[ωB97M-V//ωB97X-D3(BJ)] the gas-phase dissociation Ru(NMe2)3⁻ → Ru(NMe2)2 + NMe2⁻ (remark: not checked against measurements): dissociation energy at 0 K = 3.11 eV
[ωB97M-V//ωB97X-D3(BJ)] gas-phase dissociation Ru(EtCp)Me(CO)2⁺ → RuMe(CO)2⁺ + EtCp (remark: not checked against measurements): dissociation energy at 0 K = 3.79 eV
[ωB97M-V//ωB97X-D3(BJ)] the gas-phase dissociation WF5(NEtMe)⁺ → WF4(NEtMe)⁺ + F (remark: not checked against measurements; the ion is at best metastable): dissociation energy at 0 K = 3.13 eV
[ωB97M-V//ωB97X-D3(BJ)] gas-phase reaction TiCl(OH)⁻ → TiCl⁻ + OH (remark: not checked against measurements): dissociation energy at 0 K = 4.99 eV
[ωB97M-V//ωB97X-D3(BJ)] gas-phase dissociation HfCl(OEt)⁺ → Hf(OEt)⁺ + Cl (remark: not checked against measurements): dissociation energy at 0 K = 4.38 eV
[ωB97M-V//ωB97X-D3(BJ)] reaction TiCl₃I⁺(g) → TiCl₃⁺(g) + I(g) (remark: not checked against measurements): dissociation energy at 0 K = 1.53 eV
[ωB97M-V//ωB97X-D3(BJ)] the gas-phase dissociation SnHBr2⁻ → SnHBr + Br⁻ (remark: not checked against measurements): dissociation energy at 0 K = 1.93 eV
[ωB97M-V//ωB97X-D3(BJ)] gas-phase fragmentation [CuHF]⁺ (rearranged structure) → [CuF]⁺ + H (remark: not checked against measurements): dissociation energy at 0 K = 5.15 eV